Computed values

r2SCAN meta-GGA predicts that Ca₅LaN₄ in C2/m, monoclinic has a cell parameter a of 15.61 angstrom, a b of 3.634 angstrom, a c lattice constant of 7.395 angstrom, a D_calc of 3.198 g/cc, an average distance from each atom to its closest neighbor of 2.437 angstrom and a β (conventional cell) of 101.9 °. r2SCAN meta-GGA predicts that SrMg5In2 in Immm has a cell parameter a of 4.585 angstrom, a b of 8.521 angstrom and a c lattice constant of 10.92 angstrom. DFT (PBEsol) gives Ir substituting for Ru in NbRuPt2 in P4/mmm (1 in 8) a cell parameter a of 3.851 angstrom, a c lattice constant of 4.026 angstrom, a doped-site bond distance d_avg, averaged over the 12 nearest neighbours of 2.774 angstrom and a ΔV_atom/V_atom of 0.203 %. r2SCAN meta-GGA predicts that Sc substituting for Y in Mg3YPd4 in P4/mmm (1 in 4) has a cell parameter a of 4.622 angstrom, a c lattice constant of 6.381 angstrom, a doped-site bond distance d_avg, averaged over the 14 nearest neighbours of 2.975 angstrom and a ΔV_atom/V_atom of -1.448 %. r2SCAN+rVV10 predicts that Mo₆MnTe₆ in C2/m, monoclinic (remark: not the ground state) has a cell parameter a of 17.85 angstrom, a b of 4.549 angstrom and a c lattice constant of 9.332 angstrom. HSE06 hybrid DFT gives Sn substituting for Zr in ZrGe2N4 in Cc (1 in 4) a cell parameter a of 6.484 angstrom, a b of 9.937 angstrom, a c lattice constant of 5.884 angstrom, a doped-site bond distance d_avg, averaged over the 6 nearest neighbours of 2.263 angstrom and a ΔV_atom/V_atom of 0.607 %. r2SCAN meta-GGA gives Hf_Zr in ScZrPd₆ in P4/mmm, tetragonal (1 of 4 replaced) a cell parameter a of 3.984 angstrom, a c lattice constant of 7.985 angstrom, a doped-site bond distance d_avg, averaged over the 12 nearest neighbours of 2.806 angstrom and a ΔV_atom/V_atom of -0.209 %. r2SCAN meta-GGA gives NiZrF₆ in R3̄, rhombohedral a cell parameter a of 5.254 angstrom and a c lattice constant of 13.99 angstrom.